Computed values

hydroxylated (1̄11) face of monoclinic-phase HfO₂ bearing 2.3 terminal and 2.3 bridging OH groups per square nanometer, surface O atom (bonded to Hf, and to Si of the adsorbate; accepting an H bond from O; level with the adsorbate-free surface's top heavy atom) beside the adsorbed product of the step O-Si(OEt)3* + H2O → O-Si(OH)(OEt)2* + EtOH (earlier: Si(OEt)4 binds at O-H and loses OEt as EtOH), adsorbed at a surface density of 0.76 × 10¹⁴ per cm²
functional: r2SCAN ΔSCF on r2SCAN+rVV10 geometries
remark: its lab check passed, but had no case like this; the product may have lower forms
O 1s BE (vs. E_vac of the adsorbate-free surface, one-point calibration to experiment): 535.26 eV
ΔEB(O 1s) relative to the substrate line: 0.06 eV
O 1s CLS in the initial-state approximation, relative to the substrate peak: -0.61 eV
ΔBE_final(O 1s) vs. substrate peak: 0.67 eV